DFT results

Ru(0001) (clean surface), surface Ru atom (bonded to H and 9 Ru; level with the adsorbate-free surface's top heavy atom; one of 2 alike) beside reacted BuSH (split into C4H9S (on Ru) and H (on Ru)), coverage 0.99 per nm² by RPBE ΔSCF on r²SCAN+rVV10 geometries (remark: its lab check passed, but had no case like this; other products may be lower) -> core-level Ru 3d5/2 binding energy (from the Fermi level, calibrated to one measured line) 279.67 eV, core-level Ru 3d5/2 binding-energy shift (relative to the substrate's own line) -0.33 eV
hydroxylated α-Al<sub>2</sub>O<sub>3</sub>(0001) surface with 15.3 bridging OH groups per nm², Ru atom (in C7H9Ru; bonded to 5 C, and to 3 O of the surface) of the adsorbed product of the step O-H* + Ru(EtCp)2 → O-Ru(EtCp)* + EtCpH, coverage 0.73 per nm² by HSE06 ΔSCF on r²SCAN+rVV10 geometries (remark: its lab check passed, but had no case like this; its calibration, in a metal, may not carry over; the product may have lower forms; less sure for a transition metal in a compound) -> core-level Ru 3d5/2 binding energy (from the vacuum level of the adsorbate-free surface, calibrated to one measured line) 284.45 eV
(2×2) phase of fcc-site O on Ir(111) at 1/4 ML coverage, Ru atom (in C5H5Ru; bonded to 5 C, and to O and 3 Ir of the surface) of the adsorbed product of the step RuCp2 → Ru(C5H5)* + C5H5*, coverage 0.98 per nm² by PBEsol ΔSCF on r²SCAN+rVV10 geometries (remark: its lab check passed, but had no case like this; its calibration, in a metal, may not carry over; the product may have lower forms; less sure for a transition metal in a compound) -> core-level Ru 3d5/2 binding energy (from the Fermi level, calibrated to one measured line) 279.89 eV
bare RuAl(110), surface Ru atom (bonded to 6 Al and 4 Ru, and to O and C of the adsorbate; 0.1 Å above the adsorbate-free surface's top heavy atom; one of 3 alike) beside intact adsorbed tricarbonyl(1,3-cyclohexadiene)ruthenium, coverage 1.00 per nm² by RPBE ΔSCF on r²SCAN+rVV10 geometries (remark: its lab check passed, but had no case like this; its calibration, in a metal, may not carry over) -> core-level Ru 3d5/2 binding energy (from the Fermi level, calibrated to one measured line) 278.97 eV